Q: What does DFT (r2SCAN) give for a cubic Zr₅Cu₁₆Zn₃(100) slab in P4̄3m, cubic?
A: The workfunction is 4.5 eV.

Q: What does DFT (r2SCAN) give for a monoclinic La₄Cu₂Te₃(203̄) slab in C2/m, monoclinic?
A: The workfunction is 2.9 eV.

Q: What does DFT (r2SCAN) give for a hexagonal YFe₃Si₂(112̄0) slab in P6/mmm, hexagonal?
A: The workfunction is 3.8 eV.

Task: estimate the DFT (r2SCAN) result for a hexagonal Pa₂AlC(101̄0) slab in P6₃/mmc, hexagonal.
Answer: workfunction 2.9 eV

Task: estimate the DFT (r2SCAN) result for a rhombohedral Ac₂Pd₆Si(202̄5) slab in R3̄m, rhombohedral.
Answer: workfunction 3.8 eV

Q: What does DFT (r2SCAN) give for a hexagonal MnRu₃(101̄3) slab in P6₃/mmc, hexagonal?
A: The workfunction is 4.4 eV.

Q: What does DFT (r2SCAN) give for a monoclinic HfMo₇(131̄) slab in C2/m, monoclinic?
A: The workfunction is 3.8 eV.

Task: estimate the DFT (r2SCAN) result for the (111) surface of Mg3Ni2Ge in Fd-3m (no spin).
Answer: workfunction 3.2 eV

Task: estimate the DFT (r2SCAN) result for a monoclinic Cu₇Au₅(221) slab in C2/m, monoclinic.
Answer: workfunction 4.9 eV

Q: What does DFT (r2SCAN) give for a hexagonal Sc₂ZrN₃(101̄0) slab in P6₃/mmc, hexagonal?
A: The workfunction is 3.2 eV.

Task: estimate the DFT (r2SCAN) result for a tetragonal TaWPt₂(212) slab in P4/mmm, tetragonal.
Answer: workfunction 4.6 eV

Q: What does DFT (r2SCAN) give for a cubic Th₄RhSn₄(310) slab in P4̄3m, cubic?
A: The workfunction is 3.8 eV.

Task: estimate the DFT (r2SCAN) result for a tetragonal HfNi₃(100) slab in I4/mmm, tetragonal (NSP calculation).
Answer: workfunction 4.3 eV

Q: What does DFT (r2SCAN) give for an orthorhombic MnCo₅Ga₆(112) slab in Immm, orthorhombic?
A: The workfunction is 4.4 eV.

Task: estimate the DFT (r2SCAN) result for a tetragonal KPtGa₆(102) slab in P4/nmm, tetragonal.
Answer: workfunction 3.4 eV

Task: estimate the DFT (r2SCAN) result for a rhombohedral Sc₂HfTaOs₄(101̄0) slab in R3̄m, rhombohedral.
Answer: workfunction 3.8 eV

Q: What does DFT (PBEsol) give for the (210) surface of MgAuCd in F-43m?
A: The workfunction is 4.2 eV.

Q: What does DFT (r2SCAN) give for an orthorhombic TiVO₄(110) slab in Pma2, orthorhombic?
A: The workfunction is 5.3 eV.

Task: estimate the DFT (PBEsol) result for a tetragonal Ni₄Zn₂AlGe(113) slab in P4/mmm, tetragonal (NSP calculation).
Answer: workfunction 4.7 eV

Q: What does DFT (r2SCAN) give for a tetragonal Ir₂TaO₆(100) slab in P4₂/mnm, tetragonal?
A: The workfunction is 5.9 eV.

Task: estimate the DFT (r2SCAN) result for a hexagonal B₂₃C₁₈N₂₃(0001) slab in P6̄m2, hexagonal.
Answer: workfunction 7.8 eV

Q: What does DFT (r2SCAN) give for a monoclinic Y₂Hf₇N₁₀(001) slab in C2/m, monoclinic?
A: The workfunction is 2.6 eV.

Task: estimate the DFT (r2SCAN) result for an orthorhombic Ta₂NiRu(110) slab in Cmcm, orthorhombic.
Answer: workfunction 4.1 eV

Task: estimate the DFT (r2SCAN) result for a tetragonal LaNiIrAs₂(100) slab in P4/nmm, tetragonal (NSP calculation).
Answer: workfunction 3.9 eV